First-principles data

Task: estimate the PBEsol result for Li2Ga2SSe3 (C2).
Answer: Li-site bond length averaged over the 4 nearest neighbours 2.497 Å

Task: estimate the r²SCAN result for monoclinic Li2CdSnSeSTe2 (Cm).
Answer: Li-site bond length averaged over the 4 nearest neighbours 2.623 Å